Within r2SCAN+rVV10 with HSE06 band edges, Fm-3m Rb2S(111) on F-43m BeS(110) is found to have a valence band offset Ev(film) − Ev(substrate) of 1.71 eV and a conduction band offset Ec(film) − Ec(substrate) of 0.591 eV.

an orthorhombic LiC(101)/tetragonal Rb2HgO2(101) heterostructure, fit 2 was studied in r2SCAN+rVV10 with HSE06 band edges, where its valence band offset Ev(film) − Ev(substrate) equals -1.13 eV and its conduction band offset Ec(film) − Ec(substrate) equals 0.125 eV.

a rhombohedral CaCN2(01-12)/cubic CdSe(110) heterostructure was studied in r2SCAN+rVV10 with HSE06 band edges, where its valence band offset Ev(film) − Ev(substrate) equals -0.0559 eV and its conduction band offset Ec(film) − Ec(substrate) equals 3.41 eV.

Within r2SCAN+rVV10 with HSE06 band edges, a monoclinic Cu2GeS3(010)/cubic Cu3NbS4(110) heterostructure is found to have a valence band offset Ev(film) − Ev(substrate) of 0.349 eV and a conduction band offset Ec(film) − Ec(substrate) of -1.00 eV.

Within r2SCAN+rVV10 with HSE06 band edges, a tetragonal SnO(001)/orthorhombic LaAsTe(100) heterostructure is found to have a valence band offset Ev(film) − Ev(substrate) of -0.418 eV and a conduction band offset Ec(film) − Ec(substrate) of -0.631 eV.

Within r2SCAN+rVV10 with HSE06 band edges, an orthorhombic LiC(101)/4H SiC(10-10) heterostructure is found to have a valence band offset Ev(film) − Ev(substrate) of -2.07 eV and a conduction band offset Ec(film) − Ec(substrate) of -0.564 eV.

a SiC(110) (F-43m)/monoclinic La2Si2O7(011) heterostructure, fit 2 was studied in r2SCAN+rVV10 with HSE06 band edges, where its valence band offset Ev(film) − Ev(substrate) equals 1.87 eV and its conduction band offset Ec(film) − Ec(substrate) equals -2.85 eV.

a hexagonal SrAgP(10-12)/tetragonal GeO2(100) heterostructure was studied in r2SCAN+rVV10 with HSE06 band edges, where its valence band offset Ev(film) − Ev(substrate) equals 3.96 eV and its conduction band offset Ec(film) − Ec(substrate) equals 1.15 eV.

Within r2SCAN+rVV10 with HSE06 band edges, an orthorhombic Sr2Ge(010)/cubic SiC2N4(111) heterostructure is found to have a valence band offset Ev(film) − Ev(substrate) of 3.43 eV and a conduction band offset Ec(film) − Ec(substrate) of -1.35 eV.

Cmcm InBr(010) on I4/mmm Ba3In2O6(001) was studied in r2SCAN+rVV10 with HSE06 band edges, where its valence band offset Ev(film) − Ev(substrate) equals 1.89 eV and its conduction band offset Ec(film) − Ec(substrate) equals 1.09 eV.

an orthorhombic Mg2SiO4(010)/hexagonal Ca5P3O12F(10-11) heterostructure was studied in r2SCAN+rVV10 with HSE06 band edges, where its valence band offset Ev(film) − Ev(substrate) equals 0.0672 eV and its conduction band offset Ec(film) − Ec(substrate) equals -0.696 eV.

a cubic InAs(100)/monoclinic Ga2O3(100) heterostructure was studied in r2SCAN+rVV10 with HSE06 band edges, where its valence band offset Ev(film) − Ev(substrate) equals 3.35 eV and its conduction band offset Ec(film) − Ec(substrate) equals -0.522 eV.

Within r2SCAN+rVV10 with HSE06 band edges, an orthorhombic Ba5Sb4(100)/cubic ScAuSn(100) heterostructure is found to have a valence band offset Ev(film) − Ev(substrate) of -0.590 eV and a conduction band offset Ec(film) − Ec(substrate) of -0.0319 eV.

Within r2SCAN+rVV10 with HSE06 band edges, a monoclinic ZrSe3(101)/trigonal Si3N4(10-10) heterostructure, fit 2 is found to have a valence band offset Ev(film) − Ev(substrate) of 0.909 eV and a conduction band offset Ec(film) − Ec(substrate) of -4.29 eV.

Within r2SCAN+rVV10 with HSE06 band edges, a cubic ZnS(110)/orthorhombic SrV2O6(101) heterostructure is found to have a valence band offset Ev(film) − Ev(substrate) of 2.41 eV and a conduction band offset Ec(film) − Ec(substrate) of 1.61 eV.

a cubic CaO(100)/cubic AgI(100) heterostructure was studied in r2SCAN+rVV10 with HSE06 band edges, where its valence band offset Ev(film) − Ev(substrate) equals -0.204 eV and its conduction band offset Ec(film) − Ec(substrate) equals 2.83 eV.